Simulation summary

With HSE06, we obtain for Li₂BiSe₃ (#2) a computed electronic band gap of 1.39 eV.